r²SCAN gives Sc3ZnGa2 (space group P4/mmm) a mean density of states in a window of roughly ±0.4 eV centred on EF of 0.518 states/eV per atom.